Simulation summary

Formula & Space group & Case & Method & Remark & Result \\
\hline
Mn2Fe5Pt & Imm2, no. 44 & - & GGA-PBEsol & not the ground state & density 11.29 g/cm³; mean distance to the nearest neighbour 2.386 Å; lattice constant a 2.511 Å; lattice constant b 15.85 Å; lattice constant c 4.317 Å; mean distance from the Pt site to its 12 nearest neighbours 2.525 Å \\
CTe2 & P42/mnm, no. 136 & under 1.5 GPa & r2SCAN+D3(BJ) & - & density 4.653 g/cm³; mean distance to the nearest neighbour 1.902 Å; mean distance from the Te site to its first shell of neighbours 1.902 Å \\